First-principles data

Formula  Space group  Case  Method  Remark  E_surf [J/m^2]
Ba2Ru3O8  C2/m  (31-1) surface  r²SCAN  -  0.8
cubic Co3Sn7 (111) surface  Im-3m, cubic  spin-paired calculation  r²SCAN  -  0.6
orthorhombic TiWB (150) surface  Cmcm, orthorhombic  -  r²SCAN  -  3.2
A15 Zr3Au (210) surface  -  -  r²SCAN  -  1.9
cubic Mo3Ir (100) surface  Pm-3n, cubic  -  r²SCAN  -  3.0
tetragonal Fe2Be (100) surface  I4/mcm, tetragonal  -  r²SCAN  -  2.7
tetragonal AgMg2InTe4 (102) surface  I-42m, tetragonal  -  r²SCAN+rVV10  -  0.5
orthorhombic LuMnGe2 (001) surface  Cmmm, orthorhombic  -  r²SCAN  -  1.1
tetragonal OsGa3 (100) surface  P42/mnm, tetragonal  -  r²SCAN  may be polar  1.6
spinel ZnSc2S4 (311) surface  -  -  r²SCAN+rVV10  -  0.9
hexagonal LaMg3Ga2 (10-10) surface  P6/mmm, hexagonal  -  r²SCAN  -  0.8
triclinic BiPd2O4 (100) surface  P-1, triclinic  -  r²SCAN  -  0.9
tetragonal Nb5Sb4 (210) surface  I4/m, tetragonal  -  GGA-PBEsol  perhaps lowered by a distortion  1.1
FeSi-type cobalt monosilicide (201) surface  -  spin-paired calculation  r²SCAN  -  2.3
cubic double perovskite strontium aluminum tantalate (311) surface  -  -  r²SCAN  -  1.5
tetragonal ScMn4Al8 (111) surface  I4/mmm, tetragonal  -  r²SCAN  -  1.6
monoclinic bismuth sulfate (001) surface  C2/c, monoclinic  -  r²SCAN  -  0.3
hexagonal DyNi6Si4 (30-31) surface  P-6m2, hexagonal  spin-paired calculation  r²SCAN  -  1.9
tetragonal ScCoNiSi3 (110) surface  I4/mmm, tetragonal  spin-paired calculation  r²SCAN  -  2.0
Cu2ZnSiTe3S  Cm  (001) surface  r²SCAN+rVV10  may be polar  0.8
monoclinic Sc6Ni2N (011) surface  P21/c, monoclinic  spin-paired calculation  r²SCAN  -  1.5
monoclinic LiHfAu4 (10-1) surface  C2/m, monoclinic  -  r²SCAN  -  1.2
rhombohedral TiNb4Mo3 (11-26) surface  R-3m, rhombohedral  -  GGA-PBEsol  -  2.9
orthorhombic barium chloride (010) surface  -  -  r²SCAN  -  0.3